First-principles data

| formula | symmetry | system | method | remark | result |
|---|---|---|---|---|---|
| amorphous Ga-Zn oxide (Ga:Zn = 5:1) | - | Ga atom (with a share of the trapped electrons; neighbours O at 1.97, 1.97, 2.04 and 2.08 Å; nearest metal Ga at 2.44 Å; 2.24 Å from the defect) at interstitial H (charge -1; as a hydroxyl; nearest metals Ga at 2.2 Å, Zn at 2.5 Å, Ga at 2.5 Å, Ga at 2.7 Å and Ga at 3.1 Å) | r²SCAN | such values missed their lab check; a learned potential made the glass; metals trap two of the electrons; includes a lasting rearrangement of the glass | ⁷¹Ga NMR quadrupolar coupling parameter C_Q -23.3 MHz; asymmetry parameter η of the electric field gradient tensor 0.73 |
| intermediate of the gas-phase ligand exchange Rh(CH2CHCH2)3 + Al(N(CH3)2)3 → Rh(CH2CHCH2)2(N(CH3)2) + Al(CH2CHCH2)(N(CH3)2)2 | - | 2S+1 = 1, both reactant-side and product-side bonds present | ωB97X-D3(BJ) | - | d(Rh–C) for the bond broken by the reaction 2.35 Å; Mayer bond order of the Rh–C bond broken in the reaction 0.64; d(Al–N) for the bond broken by the reaction 1.96 Å; Mayer bond order of the Al–N bond broken in the reaction 0.60; separation of the rhodium and nitrogen atoms between which the reaction forms a bond 2.21 Å; Mayer bond order of the new Rh–N bond made by the reaction 0.37 |
| dissociation of adsorbed CH3CH2CHC into adsorbed CH3CHCHC and H on Ir(100) | - | - | rev-vdW-DF2 | - | transition-state C–H bond length for the bond being broken 1.21 Å; absolute value of the transition-state imaginary frequency, frozen slab 69 cm⁻¹; net Bader charge of the adsorbate at the transition state -0.24 e; ZPE difference between transition state and initial state -0.07 eV |
| pristine (0001) facet of h-La2O3 | - | reaction LaCl3* + NH3(g) → LaCl3(NH3)* at a top La atom (originally bonded to 6 O), simulation cell with a 1.20 nm² cross-section parallel to the surface | ωB97M-V//r2SCAN+rVV10 | not checked against measurements; a state may be metastable; the last uptake includes an O atom's return to its site | energy of reaction for ligand uptake -0.47 eV |
| single Zr atom adsorbed at a close-packed step of W(110) | - | - | RPBE | the same calculation in r2SCAN+rVV10 missed its lab check on metal adatoms | adatom binding energy at the foot of the step, relative to the free atom (negative if bound) -6.714 eV |
| wurtzite ZnO | P63mc | Cu on Zn's site next to Si on Zn's site, charge +2, spin 1/2, about C1 symmetry, nucleus: Cu with 3 O at 1.88 to 1.89 Å, part of the defect and with the most spin | HSE06 | not checked against measurements | nuclear quadrupole coupling constant e²qQ/h of ⁶³Cu 81.2 MHz; η_Q 0.46 |
| β-Si3N4(0001) with 6.0 NH2 and 6.0 NH per nm² | - | etch step (*N)2Si(OH)2 + H3PO4(g) → (*N)Si(OH)2(OPO(OH)2)···*NH (H3PO4 adding across the Si-N back bond; once the site has reacted with 1 H2O; the site also has a dative bond to *NH2), 1.50 nm² cell | r2SCAN+rVV10 | not checked against measurements; a proton is already shared or passed in the adsorbed state | ΔE_ads before reaction (negative if bound) -1.55 eV |
| nickel on the Al sublattice at the Σ3 (111)[1-10] symmetric tilt grain boundary in RuAl with the CsCl structure | - | solute coverage 6.49 atoms/nm² | LDA | the functionals differ on the solute's moment | Ni dopant magnetic moment 0.00 μB |
| amorphous In-Zn mixed oxide with a molar In-to-Zn ratio of 1:5 | - | O atom (neighbours Zn at 1.92 Å (which has 4 O), Zn at 1.95 Å (3 O), Zn at 2.04 Å (4 O), Zn at 2.08 Å (4 O); 3.32 Å from the defect) at an O vacancy (charge 0; the missing O was bonded to 1 In and 3 Zn; nearest metals Zn at 1.7 Å, In at 1.8 Å, Zn at 2.1 Å, Zn at 2.2 Å and Zn at 3.2 Å), convolved with a 1 eV broadening function, energies calibrated on the observed peak of ZnO | r2SCAN with a full core hole | such values missed their lab check; a learned potential made the glass; includes a lasting rearrangement of the glass | O K-edge onset energy (σ = 0.25 Mb) 531.69 eV; centroid energy of the O K-edge absorption spectrum between 528 and 548 eV 538.54 eV; 1st peak energy in O K-XANES (of 2 peaks) 536.1 eV; O K-edge absorption peak energy (2nd of 2 peaks) 542.9 eV |
| O monovacancy near the interface of Al2O3-capped, As-terminated In0.5Ga0.5As(001) | - | located 1.8 Å into the amorphous Al2O3 film from interface 1, the upper As-terminated (001) In0.5Ga0.5As surface, bonded to 4 Al atoms | r²SCAN | one site in one model; one charge is only metastable; the glass itself may hold the carrier; the same calculation in HSE06 missed its lab check | (0/-1) charge transition level above the VBM of In0.5Ga0.5As 0.98 eV; (0/-2) charge transition level above the VBM of In0.5Ga0.5As 0.88 eV; (-1/-2) charge transition level above the VBM of In0.5Ga0.5As 0.78 eV |
| ZrSi2 | Cmcm, No. 63 | Ga diffusing by the vacancy mechanism, Si-site substitution with a V_Si partner, c < a < b setting, rich conditions bounded by elemental references or zero vacancy formation energy, other phases neglected | RPBE on r2SCAN geometries | the same calculation in r2SCAN missed its lab check; diffusion in real samples may be far faster | activation energy for diffusion including vacancy formation in the zirconium-rich limit 1.22 eV; activation energy for diffusion including vacancy formation in the silicon-rich limit 2.05 eV |
| Zn_Si near the a-SiO2/a-InGaZnO4 interface | - | at a depth of 1.1 Å in amorphous SiO2 from interface 1, 4-fold coordinated by O | HISS | one site in one model; includes a wider rearrangement of the stack; involves a charge at which the stack's own anions bond to each other; not converged with the cell's size; the same calculation in HSE06 missed its lab check | U_eff (q = +1) 0.52 eV; U_eff (q = 0) 0.84 eV; U_eff (q = -1) 0.08 eV |